Simulation summary

Compound & Space group & Case & Method & Remark & Site spin magnetisation (Voronoi-cell integration) [electrons] \\
\hline
zinc-blende InP & - & vacancy–P complex (V_In–P_In), charge 0, spin 1/2, about Cs symmetry, nucleus: In with 4 P at 2.55 to 2.58 Å, 2.55 Å from the atom with the most spin, mean of 2 alike & DD-PBE0 on HSE06 geometries & a lower, rearranged state exists & 0.007 \\
HfSiO4 & I41/amd & F on O's site next to P on Si's site, charge -1, spin 1/2, about C1 symmetry, nucleus: Hf with 8 O at 2.04 to 2.29 Å, 3.46 Å from the atom with the most spin & r²SCAN on HSE06 geometries & this charge is never the stable one & 0.005 \\
monoclinic ZrO2 & P21/c & F on O's site next to Ti on Zr's site, charge -1, spin 1, on the O site with 3 Zr at a mean 2.09 Å, about C1 symmetry, nucleus: Ti with 6 O at 2.14 to 2.29 Å and 1 F at 2.20 Å, part of the defect and with the most spin & r²SCAN on HSE06 geometries & - & 1.482 \\
Si-I & - & Se–Pt complex (Se_Si–Pt_Si), charge +1, spin 1/2, about C1 symmetry, nucleus: Si with 4 Si at 2.35 to 2.36 Å, 5.97 Å from the atom with the most spin & DD-PBE0 on HSE06 geometries & sensitive to the k-mesh & 0.028 \\
wurtzite GaN & - & Sc–Mn complex (Sc_Ga–Mn_Ga), charge 0, spin 2, about Cs symmetry, nucleus: Mn with 4 N at 1.92 to 2.04 Å, part of the defect and with the most spin & r²SCAN on HSE06 geometries & - & 3.688 \\
ferroelectric orthorhombic HfO2 & - & La atom occupying a Hf lattice site, charge +1, spin 1, about C1 symmetry, nucleus: Hf with 7 O at 2.02 to 2.23 Å, 2.19 Å from the atom with the most spin & DD-PBE0 on HSE06 geometries & a lower, rearranged state exists; the defect's images may have set the spin's place; the electron may be partly the host's own & -0.017 \\
alpha-Al2O3 & - & F–C complex (F_O–C_O), charge +1, spin 1, about C1 symmetry, nucleus: Al with 5 O at 1.82 to 2.09 Å and 1 C at 2.10 Å, 2.1 Å from the atom with the most spin & DD-PBE0 on HSE06 geometries & the ground state is unsure & 0.053 \\
C-type Y2O3 & - & Cl atom occupying an O lattice site, charge -1, spin 1, about C1 symmetry, nucleus: Y with 5 O at 2.17 to 2.38 Å and 1 Cl at 2.64 Å, 3.96 Å from the atom with the most spin & DD-PBE0 on HSE06 geometries & - & 0.246 \\
beta-Si3N4 & - & Ge–C complex (Ge_Si–C_Si), charge +1, spin 1/2, about C1 symmetry, nucleus: Si with 4 N at 1.72 to 1.73 Å, 1.72 Å from the atom with the most spin & r²SCAN on HSE06 geometries & - & 0.007 \\
zinc-blende GaP & F-43m & Si on Ga's site next to Te on P's site, charge +1, spin 1/2, about C3v symmetry, nucleus: P with 4 Ga at 2.36 Å, 5.52 Å from the atom with the most spin, mean of 3 alike & PBEsol on HSE06 geometries & this charge is never the stable one & 0.011 \\
4H-SiC & P6_3mc & F–Sc complex (F_i–Sc_Si), 4H polytype, charge -1, spin 1/2, on the quasi-cubic site of Si, about C1 symmetry, nucleus: Si with 4 C at 1.87 to 1.89 Å, 4.38 Å from the atom with the most spin & DD-PBE0 on HSE06 geometries & this charge is never the stable one & 0.018 \\
ordered Hf0.5Zr0.5O2 & Pc & N–F complex (N_O–F_O), polar orthorhombic phase, Hf and Zr in alternate (001) planes, charge -1, spin 1/2, on the O site with 1 Hf and 2 Zr at a mean 2.11 Å and the O site with 2 Hf and 2 Zr at a mean 2.19 Å, about C1 symmetry, nucleus: Zr with 6 O at 2.11 to 2.41 Å and 1 F at 2.17 Å, with the most spin & DD-PBE0 on HSE06 geometries & - & 0.429 \\